DFT results

triclinic GeSiC [P1, triclinic], neutral silicon-on-germanium antisite defect (site 1 of 4), relative to the pure elements, supercell of 48 atoms | LDA (remark: doubtful: it includes the strain energy of another functional's geometry) | energy of formation -0.1 eV
rhombohedral NiPtIr2La6 [R3, rhombohedral], neutral iridium vacancy (next to 6 La and 1 Ni), relative to the pure elements, supercell of 30 atoms | PET-OMAD-S (machine-learned potential) | energy of formation 1.5 eV
orthorhombic Hg2Cd3S4Te [Imm2, orthorhombic], neutral lithium interstitial, relative to the pure elements, supercell of 30 atoms | MS1 (remark: doubtful: it includes the strain energy of another functional's geometry) | energy of formation -0.5 eV
trigonal Co2FeHf3 [P-3m1, trigonal], neutral iron vacancy, relative to the pure elements, supercell of 36 atoms | r²SCAN+rVV10 (remark: doubtful: it includes the strain energy of another functional's geometry) | energy of formation 1.5 eV
tetragonal ordered Zr2Ge0.5Si0.5 [P4/mcc, tetragonal], neutral hydrogen interstitial, relative to the pure elements, supercell of 24 atoms | r2SCAN | energy of formation -1.0 eV
tetragonal Bi3Ag4Ba2Sb [P-4m2, tetragonal], neutral barium vacancy, relative to the pure elements, supercell of 30 atoms | r2SCAN | energy of formation 4.0 eV
ZrNbTe4 [P-3m1], neutral H interstitial, 24-atom cell, from the pure elements | HSE06+D3(BJ) (remark: doubtful: it includes the strain energy of another functional's geometry) | energy of formation -0.3 eV
triclinic Al5InAs6 [P1, triclinic], neutral oxygen interstitial, relative to the pure elements, supercell of 36 atoms | LDA (remark: doubtful: it includes the strain energy of another functional's geometry) | energy of formation -2.2 eV
In4BSb5 [Cm], neutral Sb vacancy (next to 4 In), 30-atom cell, from the pure elements | LDA (remark: doubtful: it includes the strain energy of another functional's geometry) | energy of formation 2.4 eV
LaYO3 [P-6m2], neutral O vacancy, 30-atom cell, from the pure elements | vdW-DF2 (remark: doubtful: it includes the strain energy of another functional's geometry) | energy of formation 6.5 eV
rhombohedral WTaTi3C5 [R3m, rhombohedral], neutral tantalum vacancy, relative to the pure elements, supercell of 40 atoms | r2SCAN (remark: doubtful: the cell's symmetry or starting geometry may have kept it from a lower structure) | energy of formation 6.4 eV
cubic ordered YSe0.75S0.25 [Pm-3m, cubic], neutral sulfur vacancy, relative to the pure elements, supercell of 32 atoms | PET-OMAD-S (machine-learned potential) | energy of formation 4.3 eV